DFT results

With r2SCAN+rVV10, we obtain for a shorted Hf<sub>0.5</sub>Zr<sub>0.5</sub>O<sub>2</sub>-based FeCAP (Pca21 phase, (111) orientation) with Pt(111) electrodes (6 cation planes thick, ordered alloy, fcc Pt strained to fit the film, abrupt single-domain model, polarization counted from cubic fluorite, with 1/2 O removed for each outermost cation at its top interface, polarized toward the top interface) (remark: not checked against measurements) an average out-of-plane polar displacement of cations relative to anions in the bulk of 0.17 angstrom.